## monoclinic ordered Hf$_{0.5}$Zr$_{0.5}$O$_2$ [Pc, No. 7], +0.8% uniaxial strain along [010]
GW (G0W0@PBE) results
calculated smallest valence-to-conduction band gap at the same k-point: 5.852 eV